Simulation summary

SiClI2 on Si-terminated TiSi(210) (b < c < a setting); optB88-vdW//rev-vdW-DF2 (remark: the same calculation in rev-vdW-DF2 missed its lab check; some starts fell apart, so it may be short-lived); E_form using HCl, SiH4, HI and H2 gases as references: -4.39 eV
Ir adatom on O-precovered Ir(111) (7.8 O/nm²), periodic surface cell of 1.03 square nanometres; optB88-vdW//rev-vdW-DF2 (remark: the same calculation in rev-vdW-DF2 missed its lab check on clean surfaces); formation energy relative to the Ir bulk phase: 1.12 eV; change in E_ads with respect to the pristine surface (positive = less strongly bound): -0.61 eV
SiH2OH surface species on a Mo5Si3(110) slab with silicon termination; RPBE//rev-vdW-DF2 (remark: the same calculation in rev-vdW-DF2 missed its lab check); formation energy taking H2O(g), SiH4(g) and H2(g) as reference states: -1.43 eV
Rh(cyclo[CH2CHCHCHCHCH]) adsorbed on Rh(211); r2SCAN+rVV10//rev-vdW-DF2 (remark: the same calculation in rev-vdW-DF2 missed its lab check; the slab's lower magnetic state isn't used); formation energy with Rh(s), CH4(g) and H2(g) as reference states: 4.64 eV